Task: estimate the MACE-MPA-0+D3(BJ) (machine-learned potential) result for monoclinic BaCs₂Ge₂Te₄ (space group C2/m, No. 12).
Answer: volume 38.6 Å³ per atom

Task: estimate the GGA-PBEsol result for orthorhombic HfO₈Ta₂V (space group C222, No. 21) (at 12 GPa).
Answer: computed band gap 0.00 eV

Q: What does HSE06 give for CaSnO3 (space group R-3) (-3% biaxial strain in the (0001) plane)?
A: The strain component in the direction normal to (0001) is 2.675 %.

Q: What does PET-OMat-S (machine-learned potential) give for tetragonal CaS₂Sn (space group P4/mmm, No. 123)?
A: The Debye temperature (elastic) is 323.7 K.